Simulation summary

diamond cubic Si (Fd-3m), C on Si's site next to interstitial H, net spin 0 μB at charge +1 and 1 μB at charge 0; HISS (remark: this method missed its lab check); (+/0) CTL above the VBM 0.35 eV; (+/0) CTL below the CBM 1.08 eV
an adatom of Bi on free-standing monolayer h-BN; r2SCAN+rVV10+SOC (remark: its spin or shape changed in this method; such values missed their lab check); (+/0) CTL above the VBM 0.17 eV; ε(+1/0) − E_vac -5.88 eV
Cd on W's site in free-standing monolayer 2H-WSe2; HSE06 hybrid DFT (remark: such values missed their lab check); (+/0) CTL above the VBM 0.18 eV; (+/0) CTL below the CBM 1.89 eV; ε(+1/0) − E_vac -5.29 eV; (0/-) CTL above the VBM 1.02 eV; (0/-) CTL below the CBM 1.06 eV; ε(0/-1) − E_vac -4.46 eV
monoclinic zirconium oxide (P2₁/c), oxygen-site tellurium, O site with Zr coordination number 4 and average bond distance 2.21 Å, supercell moment 0 μB for charge +4, 1 μB for charge +3; r2SCAN meta-GGA (remark: it has rearranged away from the named sites; one charge is never the lowest (negative U); this method missed its lab check); (4+/3+) CTL above the VBM 2.23 eV; (4+/3+) CTL below the CBM 1.93 eV